CsCdP (P63/mmc) by vdW-DF => lowest optical phonon at the zone centre (negative if imaginary) 41.22 cm⁻¹
rhombohedral InGa₄P₃As₂ (R3m, no. 160) by r²SCAN => lowest optical phonon at the zone centre (negative if imaginary) 45.15 cm⁻¹
tetragonal Pt₄Sn (I4/m, no. 87) by PET-MAD-S 1.6 (machine-learned potential) => lowest optical phonon at the zone centre (negative if imaginary) 81.58 cm⁻¹
cubic PtInSi (F4̄3m, no. 216) by GGA-PBEsol => lowest optical phonon at the zone centre (negative if imaginary) 164.9 cm⁻¹
Cu2HgGeS2Te2 (C2), -2% biaxial strain in the (010) plane by PET-OMat-S (machine-learned potential) => lowest optical phonon at the zone centre (negative if imaginary) 33.81 cm⁻¹
hexagonal Sc₂TaZn₆ (P6/mmm, no. 191) by MACE-MPA-0 (machine-learned potential) => lowest optical phonon at the zone centre (negative if imaginary) 86.51 cm⁻¹
trigonal Hf₂SnS₂Se₄ (P3m1, no. 156), -1% uniaxial strain along [11-20] by r2SCAN+D3(BJ) => lowest optical phonon at the zone centre (negative if imaginary) 17.32 cm⁻¹
tetragonal Ta₄CoSi (I422, no. 97), +1.6% uniaxial strain along [110], other dimensions held by HSE06 => lowest optical phonon at the zone centre (negative if imaginary) 81.75 cm⁻¹